{"formula": "BaGaInPd2", "sg": "P4/nmm", "xc": "r2SCAN meta-GGA", "real part of the dielectric function at 633 nm": -10, "imaginary relative permittivity (2nk) at 633 nm": 11}
{"formula": "CCuHf3", "sg": "Cmcm", "xc": "r2SCAN meta-GGA", "real part of the dielectric function at 633 nm": -4.3, "imaginary relative permittivity (2nk) at 633 nm": 17}
{"formula": "Ca2IrPd3Sb4", "sg": "P-4m2", "xc": "r2SCAN meta-GGA", "real part of the dielectric function at 633 nm": -6.3, "imaginary relative permittivity (2nk) at 633 nm": 8.6}
{"formula": "Rh2Sc3Si3", "sg": "Cmcm", "xc": "r2SCAN meta-GGA", "real part of the dielectric function at 633 nm": 2.7, "imaginary relative permittivity (2nk) at 633 nm": 17}
{"formula": "Bi6Y5Zr", "sg": "C2/m", "xc": "r2SCAN+rVV10", "real part of the dielectric function at 633 nm": 10, "imaginary relative permittivity (2nk) at 633 nm": 15}
{"formula": "Mo3Ta2V3", "sg": "Immm", "xc": "r2SCAN meta-GGA", "real part of the dielectric function at 633 nm": -4.1, "imaginary relative permittivity (2nk) at 633 nm": 27}
{"formula": "CuNi3Sr3", "sg": "Cmcm", "xc": "r2SCAN meta-GGA", "real part of the dielectric function at 633 nm": -1.1, "imaginary relative permittivity (2nk) at 633 nm": 16}
{"formula": "Nd2Ir3Ge5", "sg": "Ibam", "xc": "r2SCAN meta-GGA", "real part of the dielectric function at 633 nm": 6.2, "imaginary relative permittivity (2nk) at 633 nm": 15}
{"formula": "O6PtScSr2", "sg": "Fm-3m", "xc": "r2SCAN meta-GGA", "real part of the dielectric function at 633 nm": 4.0, "imaginary relative permittivity (2nk) at 633 nm": 0.99}
{"formula": "Ca4Ni2Ga3", "sg": "C2/m", "xc": "r2SCAN meta-GGA", "real part of the dielectric function at 633 nm": -5.6, "imaginary relative permittivity (2nk) at 633 nm": 12}
{"formula": "BaPdSb3", "sg": "Cmcm", "xc": "r2SCAN+rVV10", "real part of the dielectric function at 633 nm": -0.73, "imaginary relative permittivity (2nk) at 633 nm": 14}
{"formula": "Ag2La3Mg9", "sg": "Immm", "xc": "r2SCAN meta-GGA", "real part of the dielectric function at 633 nm": -12, "imaginary relative permittivity (2nk) at 633 nm": 16}